Computed values

With r2SCAN, we obtain for AlScIn2N4 (C2/m) a minimum optical phonon frequency ω_min at the Γ point (imaginary modes negative) of 133.7 cm^-1, a Tr(κ_L)/3 at room temperature of 6.458 W/(m·K) and an orientation-averaged phonon thermal conductivity at room temperature for isotopically pure material of 6.460 W/(m·K). Calculations on Ag2S3Mo3O16 (C2) with HSE06 yield a calculated band-gap energy of 3.29 eV. With HSE06@PBE, we obtain for RbNaS (P4/nmm) a calculated minimum direct band gap of 3.536 eV. Calculations on RhSn2 (Fm-3m) with SevenNet-0 (machine-learned potential) yield a minimum optical phonon frequency ω_min at the Γ point (imaginary modes negative) of 112.4 cm^-1. Calculations on Zn2CdGe3As6 (C2) with SevenNet-0 (machine-learned potential) yield a V/N of 24.5 Å³/atom. With r2SCAN, we obtain for ScAlN2 (P-4m2) (+1% biaxial strain in the (110) plane) a lattice constant a of 3.255 Å, a unit-cell edge length c of 4.708 Å, a volumetric mass density of 3.328 g cm⁻³, an avg. NN distance r_NN of 1.973 Å, a shortest Sc–neighbor distance in the first coordination shell of 2.087 Å and a largest Sc–ligand distance in the first coordination shell of 2.087 Å. Calculations on BiSbTe (C2/m) (at a pressure of 1 GPa) with rVV10 (remark: without LO-TO splitting) yield a highest phonon wavenumber at q = 0 (without LO–TO splitting) of 131 cm^-1. Calculations on Sc2Te2Se (Cc) with OFR2 yield a heat of formation of -1.45 eV per atom. Calculations on RbGaGe (P63/mmc) with rSCAN yield a V/N of 30.2 Å³/atom. With MACE-MPA-0 (machine-learned potential), we obtain for TiTaCd2 (P4/mmm) a shear modulus (VRH average) of 37.84 GPa, an E_VRH of 102.9 GPa, a C11 of 203.2 GPa, a C12 of 81.50 GPa, a C13 of 97.89 GPa and a C33 of 147.6 GPa. With r2SCAN, we obtain for Mg2PbSiSb4 (I-4) (biaxially strained by +1.6% in the (001) plane) a relative change in the (001) interplanar spacing of -1.994 %. With rSCAN, we obtain for TaNb2AsP2 (Imm2) (remark: doubtful: it includes the strain energy of another functional's geometry) a heat of formation of -0.97 eV per atom. With LDA, we obtain for V2MoRh (P4/mmm) an electronic DOS in a window of about ±0.2 eV centered on the Fermi energy of 1.190 states/eV per atom and an average v_F of 2.929 10⁵ m/s. With revM11, we obtain for half-Heusler HfPdSn (biaxially strained by +2.4% in the (111) plane) a calculated band-gap energy of 3.81 eV. Calculations on stannite Cu2ZnGeTe4 (under uniaxial strain of +1.5% in the [100] direction) with r2SCAN yield a strain energy per atom of 0.878 meV/atom and a uniaxial tensile stress (negative in compression) of 0.693 GPa. With PBEsol, we obtain for 1T-PdSe2 (under uniaxial strain of -1% in the [0001] direction) an electronic DOS in a window of about ±0.2 eV centered on the Fermi energy of 0.415 states/eV per atom, an average v_F of 5.833 10⁵ m/s, a strain energy per atom of 0.392 meV/atom and a uniaxial tensile stress (negative in compression) of -0.628 GPa. With r2SCAN+D4, we obtain for Cd2SeS (Cmmm) a calculated band-gap energy of 1.46 eV. With HSE06, we obtain for LaPb2 (I41/amd) a heat of formation of -0.46 eV per atom. Experimentally, LaPb2 (phase not stated) has a formation enthalpy of -180.8 kJ/mol (direct isoperibol calorimetry). Calculations on Rb2TlAsO4 (Imm2) with PBEsol yield a Debye temperature from elastic constants of 193.5 K. With HSE06, we obtain for SrMgO2 (P4/nmm) a volumetric mass density of 4.366 g cm⁻³, an avg. NN distance r_NN of 2.107 Å, a lattice constant a of 3.817 Å, a unit-cell edge length c of 7.514 Å and an average nearest-neighbor distance at the 14-coordinate Sr site of 2.994 Å. With r2SCAN, we obtain for In2Ga3P4Sb (Cm) a CBM effective mass of 0.08 m_0. With PBEsol, we obtain for WNbC2 (Amm2) a room-temperature resistivity of 30.9 μΩ cm. With WC, we obtain for Cu2SnO2 (C2/c) (remark: doubtful: it includes the strain energy of another functional's geometry) a heat of formation of -0.78 eV per atom. With HSE06+D3, we obtain for trigonal Se (under uniaxial strain of -0.75% in the [1-100] direction) a minimum optical phonon frequency ω_min at the Γ point (imaginary modes negative) of 86.94 cm^-1.